First-principles data

At the DFT (PBEsol) level, YScRh2Te2 in P-4m2, no. 115 shows an alloy formation enthalpy from the F-43m parent compounds ScRhTe and YRhTe of 9.644 meV per atom.